Simulation summary

Task: estimate the DFT-r2SCAN result for Zr3Pd3Bi4 (space group No. 220).
Answer: mean Bader basin volume (Zr) 16.4 Å³, mean Bader basin volume (Pd) 21.4 Å³ and mean Bader basin volume (Bi) 27.3 Å³

Task: estimate the DFT-r2SCAN result for Ba2CeBe2P4 (space group No. 12).
Answer: mean Bader basin volume (Ba) 27.3 Å³, mean Bader basin volume (Ce) 19.1 Å³, mean Bader basin volume (Be) 2.8 Å³ and mean Bader basin volume (P) 32.1 Å³

Q: What does DFT-r2SCAN give for Zn4Ga2Al (space group No. 166)?
A: The mean Bader basin volume (Zn) is 15.7 Å³, the mean Bader basin volume (Ga) is 17.2 Å³ and the mean Bader basin volume (Al) is 14.1 Å³.

Task: estimate the DFT-r2SCAN result for Sr2InGa (space group P21/m).
Answer: mean Bader basin volume (Sr) 23.4 Å³, mean Bader basin volume (In) 45.8 Å³ and mean Bader basin volume (Ga) 40.9 Å³

Task: estimate the DFT-r2SCAN result for AlMoSbO6 (space group No. 163).
Answer: mean Bader basin volume (Al) 3.1 Å³, mean Bader basin volume (Mo) 10.7 Å³, mean Bader basin volume (Sb) 8.9 Å³ and mean Bader basin volume (O) 12.0 Å³

Q: What does DFT-r2SCAN give for CaMn6AlGe5 (space group No. 8)?
A: The mean Bader basin volume (Ca) is 12.6 Å³, the mean Bader basin volume (Mn) is 13.2 Å³, the mean Bader basin volume (Al) is 13.7 Å³ and the mean Bader basin volume (Ge) is 20.2 Å³.

Task: estimate the r2SCAN+rVV10 result for C17H18N2OS (space group No. 2).
Answer: mean Bader basin volume (C) 9.9 Å³, mean Bader basin volume (H) 6.4 Å³, mean Bader basin volume (O) 17.5 Å³, mean Bader basin volume (N) 13.6 Å³ and mean Bader basin volume (S) 32.4 Å³

Task: estimate the DFT-r2SCAN result for MgIn4Sn4 (space group No. 139).
Answer: mean Bader basin volume (Mg) 8.3 Å³, mean Bader basin volume (In) 26.1 Å³ and mean Bader basin volume (Sn) 30.7 Å³

Task: estimate the DFT-r2SCAN result for BaMg2Ge2 (space group I4/mmm).
Answer: mean Bader basin volume (Ba) 28.0 Å³, mean Bader basin volume (Mg) 7.7 Å³ and mean Bader basin volume (Ge) 40.1 Å³

Q: What does DFT-r2SCAN give for Ba2Pd12Sn7 (space group No. 147)?
A: The mean Bader basin volume (Ba) is 24.9 Å³, the mean Bader basin volume (Pd) is 20.3 Å³ and the mean Bader basin volume (Sn) is 19.4 Å³.

Task: estimate the r2SCAN+U+rVV10 result for K2VBr5 (space group C2).
Answer: mean Bader basin volume (K) 23.0 Å³, mean Bader basin volume (V) 11.2 Å³ and mean Bader basin volume (Br) 40.8 Å³

Q: What does DFT-r2SCAN give for Au2HfAl (space group No. 194)?
A: The mean Bader basin volume (Au) is 24.8 Å³, the mean Bader basin volume (Hf) is 14.3 Å³ and the mean Bader basin volume (Al) is 8.8 Å³.

Q: What does r2SCAN+rVV10 give for BaTeS3 (space group No. 62)?
A: The mean Bader basin volume (Ba) is 27.7 Å³, the mean Bader basin volume (Te) is 22.2 Å³ and the mean Bader basin volume (S) is 30.4 Å³.

Q: What does DFT-r2SCAN give for Sc2AlSnC (space group No. 123)?
A: The mean Bader basin volume (Sc) is 11.1 Å³, the mean Bader basin volume (Al) is 10.0 Å³, the mean Bader basin volume (Sn) is 34.3 Å³ and the mean Bader basin volume (C) is 18.9 Å³.

Q: What does r2SCAN+rVV10 give for H2SI2 (space group P21/c)?
A: The mean Bader basin volume (H) is 6.1 Å³, the mean Bader basin volume (S) is 25.9 Å³ and the mean Bader basin volume (I) is 45.8 Å³.

Task: estimate the DFT-r2SCAN result for Pd5Ag2Zn (space group I4/mmm).
Answer: mean Bader basin volume (Pd) 16.0 Å³, mean Bader basin volume (Ag) 15.1 Å³ and mean Bader basin volume (Zn) 12.0 Å³

Task: estimate the DFT-r2SCAN result for YMgPdCu (space group No. 216).
Answer: mean Bader basin volume (Y) 15.0 Å³, mean Bader basin volume (Mg) 6.6 Å³, mean Bader basin volume (Pd) 29.5 Å³ and mean Bader basin volume (Cu) 23.4 Å³

Q: What does DFT-r2SCAN give for Sr2Pd4AgIn3 (space group No. 115)?
A: The mean Bader basin volume (Sr) is 20.0 Å³, the mean Bader basin volume (Pd) is 25.0 Å³, the mean Bader basin volume (Ag) is 22.5 Å³ and the mean Bader basin volume (In) is 22.6 Å³.

Q: What does r2SCAN+rVV10 give for Rb6KO4 (space group No. 186)?
A: The mean Bader basin volume (Rb) is 25.9 Å³, the mean Bader basin volume (K) is 17.7 Å³ and the mean Bader basin volume (O) is 20.7 Å³.

Task: estimate the DFT-r2SCAN result for Cs2Li3AlO4 (space group No. 72).
Answer: mean Bader basin volume (Cs) 29.9 Å³, mean Bader basin volume (Li) 3.0 Å³, mean Bader basin volume (Al) 3.6 Å³ and mean Bader basin volume (O) 18.3 Å³

Task: estimate the r2SCAN+rVV10 result for Sn4BiSb (space group No. 47).
Answer: mean Bader basin volume (Sn) 27.7 Å³, mean Bader basin volume (Bi) 30.6 Å³ and mean Bader basin volume (Sb) 29.2 Å³

Q: What does DFT-r2SCAN give for kiddcreekite Cu6SnWS8?
A: The mean Bader basin volume (Cu) is 13.6 Å³, the mean Bader basin volume (Sn) is 18.3 Å³, the mean Bader basin volume (W) is 13.6 Å³ and the mean Bader basin volume (S) is 25.2 Å³.

Q: What does DFT-r2SCAN give for LaCuAu (space group No. 187)?
A: The mean Bader basin volume (La) is 22.2 Å³, the mean Bader basin volume (Cu) is 18.4 Å³ and the mean Bader basin volume (Au) is 27.2 Å³.

Task: estimate the DFT-r2SCAN result for MnP-type MoAs (space group No. 62).
Answer: mean Bader basin volume (Mo) 14.6 Å³ and mean Bader basin volume (As) 17.9 Å³